DFT results

| formula | case | functional | remark | binding energy (positive if bound) relative to interstitial H 1.8 Å into the amorphous Si3N4 (Fermi level at mid-gap of GaN) [eV] | binding energy (positive if bound) relative to interstitial H 1.8 Å into the amorphous Si3N4 (Fermi level at the CBM of GaN) [eV] |
|---|---|---|---|---|---|
| Si dangling bond (backed by three N) after H addition, near the interface of Si3N4 on the polar faces of GaN | N-face (000-1) GaN/a-Si3N4 interface 2, 5.1 Å into the Si3N4 | HSE06 | one site in one model; a lower structure may be missing; not checked against measurements | -0.21 | 1.10 |